First-principles data

formula, symmetry, theory, average volume per atom [Å^3/atom]
GaBPSb, No. 24, PBEsol, 19